Simulation summary

cubic BN, B vacancy defect, charge -2, spin 1/2, about C3v symmetry, nucleus: B with 4 N at 1.52 to 1.59 Å, 1.52 Å from the atom with the most spin, mean of 3 alike by HSE06 hybrid DFT (remark: in a test radical the isotropic part was over 25% off the all-electron value) -> principal ¹¹B hyperfine value (smallest in size) -13.4 MHz, principal ¹¹B hyperfine value (middle in size) -22.0 MHz, principal ¹¹B hyperfine value (largest in size) -22.7 MHz, core-polarization part of the isotropic ¹¹B hyperfine coupling 2.14 MHz
alpha-quartz SiO2 (P3221), B on Si's site next to interstitial H, charge +1, spin 1/2, about C1 symmetry, nucleus: B with 4 O at 1.37 to 1.60 Å, part of the defect, 1.48 Å from the atom with the most spin by HSE06 hybrid DFT (remark: HSE06, which gave the structure, may spread the hole too far; in a test radical the isotropic part was over 25% off the all-electron value) -> principal ¹¹B hyperfine value (smallest in size) -16.9 MHz, principal ¹¹B hyperfine value (middle in size) -20.4 MHz, principal ¹¹B hyperfine value (largest in size) -26.5 MHz, core-polarization part of the isotropic ¹¹B hyperfine coupling 1.93 MHz
c-Si, substitutional B dopant neighboring a native Si interstitial, charge 0, spin 1/2, about Cs symmetry, nucleus: B with 4 Si at 1.98 to 2.14 Å, part of the defect and with the most spin by HSE06 hybrid DFT (remark: this charge is never the stable one; in a test radical the isotropic part was over 25% off the all-electron value) -> principal ¹¹B hyperfine value (smallest in size) 14.2 MHz, principal ¹¹B hyperfine value (middle in size) 14.3 MHz, principal ¹¹B hyperfine value (largest in size) 78.0 MHz, core-polarization part of the isotropic ¹¹B hyperfine coupling -30.7 MHz
wurtzite GaN, substitutional B impurity at the Ga site neighboring a native N interstitial, charge +1, spin 1, about Cs symmetry, nucleus: B with 4 N at 1.60 to 1.65 Å, part of the defect, 1.61 Å from the atom with the most spin by HSE06 hybrid DFT (remark: in a test radical the isotropic part was over 25% off the all-electron value) -> principal ¹¹B hyperfine value (smallest in size) 11.2 MHz, principal ¹¹B hyperfine value (middle in size) 11.5 MHz, principal ¹¹B hyperfine value (largest in size) 26.5 MHz, core-polarization part of the isotropic ¹¹B hyperfine coupling -2.60 MHz